Q: What does r2SCAN give for scheelite-type YCrO4?
A: The density is 4.84 g/cm³, the energy above competing phases is 9 meV/atom, the cohesive energy is 5.99 eV/atom and the states at Fermi level is 0.09 per eV per atom.

Q: What does r2SCAN give for potassium thallium telluride (KTlTe) [#194]?
A: The density is 5.75 g/cm³, the energy above competing phases is 39 meV/atom and the cohesive energy is 2.50 eV/atom.